Compound & Symmetry & System & Functional & Remark & top zone-centre optical mode [1/cm] \\
\hline
monoclinic C$_7$H$_8$Se & #4 & - & rVV10 & without LO-TO splitting & 3118 \\
AgAl7 & Fm-3m & - & EAM (force field) & without LO-TO splitting & 300 \\
tetragonal Co$_2$AuSn & #123 & - & LDA & without LO-TO splitting & 246 \\
hexagonal HfAl$_2$Ga$_6$ & #191 & - & SevenNet-0 (machine-learned potential) & without LO-TO splitting & 160 \\
hexagonal TaZrSe$_2$ & #194 & - & HISS & without LO-TO splitting & 305 \\
hexagonal CdAl$_2$C & #194 & - & MACE-MPA-0 (machine-learned potential) & without LO-TO splitting & 479 \\
tetragonal Cu$_2$NiSn & #123 & uniaxially strained by -1.5% along [110] & HSE06 & without LO-TO splitting & 225 \\
rhombohedral Nb$_2$Mo$_5$ & #166 & - & PET-OMat-S (machine-learned potential) & without LO-TO splitting & 244 \\
Hf2MnAu9 & P4/mmm & - & r²SCAN & without LO-TO splitting & 146 \\
Cd6ZnTe7 & R3m & - & Stillinger-Weber (force field) & without LO-TO splitting & 259 \\
Hf2TiVO8 & C2/m & - & PET-OMat-S (machine-learned potential) & without LO-TO splitting & 769 \\
hcp cobalt & - & - & SevenNet-l3i5 (machine-learned potential) & without LO-TO splitting & 235 \\
rhombohedral SrCoCuZn & #160 & - & HSE06 & without LO-TO splitting & 204 \\
CoNi4 & I4/m & - & r²SCAN & without LO-TO splitting & 265 \\
orthorhombic CaAuO$_2$ & #65 & - & PBEsol & without LO-TO splitting & 512 \\
monoclinic magnesium pyrovanadate (Mg$_2$V$_2$O$_7$) & #12 & - & r²SCAN & without LO-TO splitting & 932 \\
rhombohedral In$_4$BP$_5$ & #160 & - & PBEsol & without LO-TO splitting & 709 \\
rhombohedral ordered Sn$_{0.5}$Si$_{1.5}$O$_3$ & #146 & - & rev-vdW-DF2 & without LO-TO splitting & 665 \\
LaCoPtSi2 & P4/nmm & - & PBEsol & without LO-TO splitting & 341 \\
RbBrF2 & R-3m & - & SOGGA & without LO-TO splitting & 460 \\
Cu3AsTe4 & I-42m & - & PET-MAD-S 1.6 (machine-learned potential) & without LO-TO splitting & 193 \\
orthorhombic Ni$_2$AgSn & #38 & - & SevenNet-0 (machine-learned potential) & doubtful: it relaxed to a cell whose proportions differ from the given one's by over 8%; without LO-TO splitting & 231 \\
C34H20F4O2 & P-1 & at 4.5 GPa & rVV10 & without LO-TO splitting & 3188 \\
V2Sn2S7Se & P3m1 & - & rVV10 & without LO-TO splitting & 362 \\
monoclinic C$_5$H$_8$F$_4$N$_2$O & #15 & under 1.5 GPa & rVV10 & without LO-TO splitting & 3060 \\
orthorhombic IrCoZn$_6$ & #25 & - & MACE-MPA-0 (machine-learned potential) & without LO-TO splitting & 212 \\
hexagonal KIBr$_2$ & #194 & - & PET-MAD-S 1.6+D3(BJ) (machine-learned potential) & doubtful: it relaxed to a cell whose proportions differ from the given one's by over 8%; without LO-TO splitting & 212 \\
cubic MgZrPdHg & #216 & - & PBEsol & without LO-TO splitting & 239 \\
Ca2Ni3 & P-3m1 & - & HSE06 & without LO-TO splitting & 283 \\
Ba2SnZr3O9 & P4/mmm & - & MACE-MPA-0 (machine-learned potential) & without LO-TO splitting & 747 \\
rhombohedral W$_2$Co$_3$Cu & #166 & - & PBEsol & without LO-TO splitting & 432 \\
Ti4ZnCd & Pmmn & - & r²SCAN & without LO-TO splitting & 281 \\